DFT results

| Compound | Symmetry | Method | Result |
|---|---|---|---|
| Ti3SnC2 MAX phase | P63/mmc | DFT (r2SCAN) | plasma frequency ω<sub>p</sub> 4.0 eV; root-mean-square Fermi velocity 0.48 ×10⁶ m/s; spin-summed density of states at the Fermi energy 0.36 per eV per atom; electron–phonon mass-enhancement parameter λ 0.25; transport e-ph coupling strength (λ<sub>tr</sub>) 0.28; phonon energy at 50% of the integrated transport EPC strength λ<sub>tr</sub> 32 meV |
| NbVP | Pnma | DFT (r2SCAN) | plasma frequency ω<sub>p</sub> 4.2 eV; root-mean-square Fermi velocity 0.40 ×10⁶ m/s; spin-summed density of states at the Fermi energy 0.59 per eV per atom; electron–phonon mass-enhancement parameter λ 0.57; transport e-ph coupling strength (λ<sub>tr</sub>) 0.59; phonon energy at 50% of the integrated transport EPC strength λ<sub>tr</sub> 21 meV |
| Sc<sub>3</sub>TlB | Pm-3m | PBEsol with spin–orbit coupling | plasma frequency ω<sub>p</sub> 2.5 eV; root-mean-square Fermi velocity 0.20 ×10⁶ m/s; logarithmic average phonon frequency ω<sub>log</sub> 19 meV; ħω̄_2 29 meV; λ⟨ω²⟩ 660 meV²; median phonon energy weighted by α²F(ω)/ω 19 meV |
| Ni6BP2 | P-62m | DFT (r2SCAN) | plasma frequency ω<sub>p</sub> 3.8 eV; root-mean-square Fermi velocity 0.51 ×10⁶ m/s; spin-summed density of states at the Fermi energy 0.21 per eV per atom; electron–phonon mass-enhancement parameter λ 0.15; transport e-ph coupling strength (λ<sub>tr</sub>) 0.16; phonon energy at 50% of the integrated transport EPC strength λ<sub>tr</sub> 20 meV |
| Sr<sub>2</sub>Pd<sub>4</sub>ZnSi<sub>3</sub> | P-4m2 | DFT (r2SCAN) | Drude plasma frequency in the a direction 5.1 eV; c-axis plasma frequency 3.6 eV |
| D022 HfAl<sub>3</sub> | I4/mmm | PBEsol with spin–orbit coupling | plasma frequency ω<sub>p</sub> 4.8 eV; root-mean-square Fermi velocity 0.69 ×10⁶ m/s; logarithmic average phonon frequency ω<sub>log</sub> 23 meV; ħω̄_2 28 meV; λ⟨ω²⟩ 160 meV²; median phonon energy weighted by α²F(ω)/ω 27 meV |
| HfGeSe | P4/nmm | PBEsol with spin–orbit coupling | plasma frequency ω<sub>p</sub> 2.5 eV; root-mean-square Fermi velocity 0.57 ×10⁶ m/s; logarithmic average phonon frequency ω<sub>log</sub> 18 meV; ħω̄_2 20 meV; λ⟨ω²⟩ 57 meV²; median phonon energy weighted by α²F(ω)/ω 20 meV |
| Ta<sub>4</sub>WMo | P4/mmm | DFT (r2SCAN) | plasma frequency ω<sub>p</sub> 6.7 eV; root-mean-square Fermi velocity 0.57 ×10⁶ m/s; spin-summed density of states at the Fermi energy 0.93 per eV per atom; electron–phonon mass-enhancement parameter λ 0.70; transport e-ph coupling strength (λ<sub>tr</sub>) 0.56; phonon energy at 50% of the integrated transport EPC strength λ<sub>tr</sub> 17 meV |
| LaOsGe3 | I4mm | DFT (r2SCAN) | plasma frequency ω<sub>p</sub> 3.7 eV; root-mean-square Fermi velocity 0.53 ×10⁶ m/s; spin-summed density of states at the Fermi energy 0.39 per eV per atom; electron–phonon mass-enhancement parameter λ 0.39; transport e-ph coupling strength (λ<sub>tr</sub>) 0.40; phonon energy at 50% of the integrated transport EPC strength λ<sub>tr</sub> 14 meV |
| Hf<sub>3</sub>C<sub>2</sub>N | P-3m1 | PBEsol with spin–orbit coupling | plasma frequency ω<sub>p</sub> 5.4 eV; root-mean-square Fermi velocity 0.93 ×10⁶ m/s; logarithmic average phonon frequency ω<sub>log</sub> 36 meV; ħω̄_2 51 meV; λ⟨ω²⟩ 730 meV²; median phonon energy weighted by α²F(ω)/ω 52 meV |
| MoNiP<sub>2</sub> | P6<sub>3</sub>/mmc | DFT (r2SCAN) | plasma frequency ω<sub>p</sub> 3.4 eV; root-mean-square Fermi velocity 0.48 ×10⁶ m/s; spin-summed density of states at the Fermi energy 0.26 per eV per atom; electron–phonon mass-enhancement parameter λ 0.25; transport e-ph coupling strength (λ<sub>tr</sub>) 0.25; phonon energy at 50% of the integrated transport EPC strength λ<sub>tr</sub> 20 meV |
| ScIr<sub>2</sub>In | P4/mmm | DFT (r2SCAN) | plasma frequency ω<sub>p</sub> 3.3 eV; root-mean-square Fermi velocity 0.60 ×10⁶ m/s; spin-summed density of states at the Fermi energy 0.19 per eV per atom; electron–phonon mass-enhancement parameter λ 0.10; transport e-ph coupling strength (λ<sub>tr</sub>) 0.11; phonon energy at 50% of the integrated transport EPC strength λ<sub>tr</sub> 12 meV |
| DyNiGe | Pnma | DFT (r2SCAN) | plasma frequency ω<sub>p</sub> 3.6 eV; root-mean-square Fermi velocity 0.39 ×10⁶ m/s; spin-summed density of states at the Fermi energy 0.56 per eV per atom; electron–phonon mass-enhancement parameter λ 0.47; transport e-ph coupling strength (λ<sub>tr</sub>) 0.48; phonon energy at 50% of the integrated transport EPC strength λ<sub>tr</sub> 13 meV |
| full-Heusler Ni<sub>2</sub>HfSn | - | PBEsol with spin–orbit coupling | plasma frequency ω<sub>p</sub> 4.1 eV; root-mean-square Fermi velocity 0.45 ×10⁶ m/s; logarithmic average phonon frequency ω<sub>log</sub> 9.8 meV; ħω̄_2 12 meV; λ⟨ω²⟩ 76 meV²; median phonon energy weighted by α²F(ω)/ω 9.1 meV |
| SrPdIn | Pnma | DFT (r2SCAN) | plasma frequency ω<sub>p</sub> 3.8 eV; root-mean-square Fermi velocity 0.55 ×10⁶ m/s; logarithmic average phonon frequency ω<sub>log</sub> 9.6 meV; ħω̄_2 11 meV; λ⟨ω²⟩ 38 meV²; median phonon energy weighted by α²F(ω)/ω 10 meV |
| ZrTi<sub>2</sub>Ni<sub>9</sub> | R-3m | DFT (r2SCAN) | Drude plasma frequency in the a direction 1.9 eV; c-axis plasma frequency 2.3 eV |
| MgAg<sub>4</sub>Al | Amm2 | DFT (r2SCAN) | Drude plasma frequency in the a direction 7.5 eV; plasma frequency along the b axis 8.6 eV; c-axis plasma frequency 7.5 eV |
| cubic antiperovskite La<sub>3</sub>AlN | - | DFT (r2SCAN) | plasma frequency ω<sub>p</sub> 3.3 eV; root-mean-square Fermi velocity 0.49 ×10⁶ m/s; spin-summed density of states at the Fermi energy 0.45 per eV per atom; electron–phonon mass-enhancement parameter λ 0.36; transport e-ph coupling strength (λ<sub>tr</sub>) 0.38; phonon energy at 50% of the integrated transport EPC strength λ<sub>tr</sub> 12 meV |
| VWMo<sub>6</sub> | P4/mmm | DFT (r2SCAN) | plasma frequency ω<sub>p</sub> 7.0 eV; root-mean-square Fermi velocity 0.76 ×10⁶ m/s; spin-summed density of states at the Fermi energy 0.49 per eV per atom; electron–phonon mass-enhancement parameter λ 0.31; transport e-ph coupling strength (λ<sub>tr</sub>) 0.31; phonon energy at 50% of the integrated transport EPC strength λ<sub>tr</sub> 26 meV |
| SnP<sub>3</sub> | R-3m | PBEsol with spin–orbit coupling | plasma frequency ω<sub>p</sub> 3.5 eV; root-mean-square Fermi velocity 0.60 ×10⁶ m/s; spin-summed density of states at the Fermi energy 0.26 per eV per atom; electron–phonon mass-enhancement parameter λ 0.44; transport e-ph coupling strength (λ<sub>tr</sub>) 0.40; phonon energy at 50% of the integrated transport EPC strength λ<sub>tr</sub> 17 meV |
| PrAuAl | Pnma | DFT (r2SCAN) | Drude plasma frequency in the a direction 3.1 eV; plasma frequency along the b axis 3.5 eV; c-axis plasma frequency 2.8 eV |
| Y<sub>8</sub>Rh<sub>5</sub>C<sub>12</sub> | C2/m | DFT-PBEsol | plasma frequency ω<sub>p</sub> 2.3 eV; root-mean-square Fermi velocity 0.37 ×10⁶ m/s; spin-summed density of states at the Fermi energy 0.21 per eV per atom; electron–phonon mass-enhancement parameter λ 0.48; transport e-ph coupling strength (λ<sub>tr</sub>) 0.49; phonon energy at 50% of the integrated transport EPC strength λ<sub>tr</sub> 11 meV |
| YPt<sub>5</sub>Al<sub>2</sub> | I4/mmm | DFT (r2SCAN) | Drude plasma frequency in the a direction 4.0 eV; c-axis plasma frequency 4.2 eV |
| Pr<sub>2</sub>InGe<sub>2</sub> | P4/mbm | DFT (r2SCAN) | plasma frequency ω<sub>p</sub> 3.4 eV; root-mean-square Fermi velocity 0.53 ×10⁶ m/s; logarithmic average phonon frequency ω<sub>log</sub> 11 meV; ħω̄_2 14 meV; λ⟨ω²⟩ 93 meV²; median phonon energy weighted by α²F(ω)/ω 11 meV |
| Ba<sub>2</sub>Mg<sub>5</sub>Zn<sub>5</sub> | Pmmm | DFT (r2SCAN) | plasma frequency ω<sub>p</sub> 4.5 eV; root-mean-square Fermi velocity 0.60 ×10⁶ m/s; spin-summed density of states at the Fermi energy 0.53 per eV per atom; electron–phonon mass-enhancement parameter λ 0.48; transport e-ph coupling strength (λ<sub>tr</sub>) 0.47; phonon energy at 50% of the integrated transport EPC strength λ<sub>tr</sub> 10 meV |
| SrRh<sub>2</sub>Sn<sub>2</sub> | P4/nmm | DFT (r2SCAN) | Drude plasma frequency in the a direction 4.1 eV; c-axis plasma frequency 2.3 eV |
| Ta4C3 | R3m | DFT (r2SCAN) | Drude plasma frequency in the a direction 2.1 eV; c-axis plasma frequency 1.8 eV |
| Ni<sub>5</sub>Al<sub>3</sub> | Cmmm | DFT (r2SCAN) | plasma frequency ω<sub>p</sub> 4.1 eV; root-mean-square Fermi velocity 0.40 ×10⁶ m/s; spin-summed density of states at the Fermi energy 0.47 per eV per atom; electron–phonon mass-enhancement parameter λ 0.19; transport e-ph coupling strength (λ<sub>tr</sub>) 0.20; phonon energy at 50% of the integrated transport EPC strength λ<sub>tr</sub> 22 meV |
| Ni<sub>8</sub>Ir | I4/mmm | DFT-PBEsol | ω<sub>p</sub> for majority-spin electrons 4.3 eV; N(E<sub>F</sub>) for majority spin 0.30 per eV per atom; EPC constant λ (majority spin) 0.11; λ<sub>tr</sub> (majority spin) 0.11; ħω_p (minority spin) 2.7 eV; minority-spin electronic density of states N_↓(E<sub>F</sub>) 1.32 per eV per atom |
| LaRhIn | P-62m | DFT (r2SCAN) | plasma frequency ω<sub>p</sub> 3.2 eV; root-mean-square Fermi velocity 0.35 ×10⁶ m/s; spin-summed density of states at the Fermi energy 0.78 per eV per atom; electron–phonon mass-enhancement parameter λ 0.78; transport e-ph coupling strength (λ<sub>tr</sub>) 0.84; phonon energy at 50% of the integrated transport EPC strength λ<sub>tr</sub> 8.7 meV |
| LiCaSn | P-6m2 | PBEsol with spin–orbit coupling | plasma frequency ω<sub>p</sub> 2.4 eV; root-mean-square Fermi velocity 0.39 ×10⁶ m/s; spin-summed density of states at the Fermi energy 0.34 per eV per atom; electron–phonon mass-enhancement parameter λ 0.27; transport e-ph coupling strength (λ<sub>tr</sub>) 0.30; phonon energy at 50% of the integrated transport EPC strength λ<sub>tr</sub> 12 meV |
| RuO<sub>3</sub> | P6<sub>3</sub>22 | DFT (r2SCAN) | Drude plasma frequency in the a direction 1.9 eV; c-axis plasma frequency 3.2 eV |